First-principles data

formula  symmetry  system  theory  remark  result
Zr2NiSi2  Immm  -  BEEF-vdW  -  density of states within about 0.2 eV of the Fermi level 0.726 states/eV per atom
Sc3CdGa2  P4/mmm  -  rVV10  -  density of states within about 0.2 eV of the Fermi level 0.653 states/eV per atom
VMoSi2C4  #156  -  DFT-LDA  -  density of states within about 0.2 eV of the Fermi level 0.450 states/eV per atom
CdCrF6  #148  on the lattice of ZnCrF6  DFT (PBEsol)  -  density of states within about 0.2 eV of the Fermi level 0.838 states/eV per atom; spin polarisation near the Fermi level 100 %; largest spin moment on one atom 1.694 μB
SnHg3Se2Te2  #42  -  HSE06 hybrid DFT  -  density of states within about 0.2 eV of the Fermi level 0.259 states/eV per atom
YLa  #187  -  DFT (PBEsol)  -  density of states within about 0.2 eV of the Fermi level 1.926 states/eV per atom; mean Fermi velocity 2.705 10⁵ m/s; shear modulus (Hill average) 17.11 GPa; Young's modulus (Hill average) 43.97 GPa; elastic constant C11 56.59 GPa; elastic constant C12 19.63 GPa
TaRu5Al4  #123  -  HSEsol  -  density of states within about 0.2 eV of the Fermi level 0.405 states/eV per atom
Ir2In3  #164  -  r2SCAN meta-GGA  -  density of states within about 0.2 eV of the Fermi level 0.570 states/eV per atom
NbRuNiAl  #119  -  HSE06 hybrid DFT  -  density of states within about 0.2 eV of the Fermi level 0.109 states/eV per atom
HfSi  #63  -  r2SCAN meta-GGA  -  density of states within about 0.2 eV of the Fermi level 0.243 states/eV per atom
CaLa2Hg3  #123  -  HISS  -  density of states within about 0.2 eV of the Fermi level 0.646 states/eV per atom
BaSrFe2N6  Fm-3m  -  r2SCAN meta-GGA  -  density of states within about 0.2 eV of the Fermi level 0.387 states/eV per atom; spin polarisation near the Fermi level -53.34 %; largest spin moment on one atom 2.467 μB
MoRh2Zn  #139  -  revTPSS  -  density of states within about 0.2 eV of the Fermi level 0.661 states/eV per atom; mean Fermi velocity 3.273 10⁵ m/s
CoNi5  P4/mmm  -0.8% uniaxial strain along [110]  DFT (PBEsol)  -  density of states within about 0.2 eV of the Fermi level 1.366 states/eV per atom; spin polarisation near the Fermi level -75.51 %; largest spin moment on one atom 1.711 μB; energy relative to the unstrained cell 0.382 meV/atom; uniaxial stress, positive in tension -1.494 GPa
SrCuSi  #109  -  r2SCAN meta-GGA  -  density of states within about 0.2 eV of the Fermi level 0.458 states/eV per atom
η-AuSn4  #68  +1.5% uniaxial strain along [100]  DFT (PBEsol)  -  density of states within about 0.2 eV of the Fermi level 0.454 states/eV per atom; uniaxial stress, positive in tension 0.789 GPa
SrCu2Si2  #139  -  HLE17  -  density of states within about 0.2 eV of the Fermi level 0.321 states/eV per atom
AuSbS  #31  -  DFT (PBEsol)  -  density of states within about 0.2 eV of the Fermi level 0.218 states/eV per atom
Ta2Ru  #164  -  DFT-LDA  -  density of states within about 0.2 eV of the Fermi level 0.410 states/eV per atom
Zr2LiAu  #123  on the lattice of Zr2PdAu  DFT (PBEsol)  -  density of states within about 0.2 eV of the Fermi level 1.020 states/eV per atom; mean Fermi velocity 3.901 10⁵ m/s; Drude plasma energy (mean over directions) 5.454 eV; Drude plasma energy (in the basal plane) 5.546 eV; Drude plasma energy (along c) 5.263 eV; resistivity times mean free path, ρλ (mean over directions) 7.827 10⁻¹⁶ Ω m²
LaYCu4  #216  on the lattice of LaYRu4  vdW-DF-cx  -  density of states within about 0.2 eV of the Fermi level 1.040 states/eV per atom
PdCo2InSb  #156  -  HSE06 hybrid DFT  -  density of states within about 0.2 eV of the Fermi level 0.374 states/eV per atom; shear modulus (Hill average) 57.07 GPa; Young's modulus (Hill average) 150.2 GPa; elastic constant C11 235.2 GPa; elastic constant C12 143.3 GPa; elastic constant C13 63.86 GPa
TaN  P-62m  at 4 GPa  HSE06 hybrid DFT  -  density of states within about 0.2 eV of the Fermi level 0.066 states/eV per atom
Ti3Rh  #225  -  DFT-LDA  not the ground state  density of states within about 0.2 eV of the Fermi level 1.518 states/eV per atom; mean Fermi velocity 3.139 10⁵ m/s; largest spin moment on one atom 0.000 μB